Q: What does HSE06 give for Ag3Te6BrCl2 in P1?
A: The atomic volume is 30.2 Å³ per atom.